Crystal	Space group	System	Theory	Substitution energy [eV]
In4Ga3As6Sb	Cm, #8	Sn on the As site (Sn_As) (site 2 of 6), substituted fraction x = 1/18	r2SCAN meta-GGA	1.67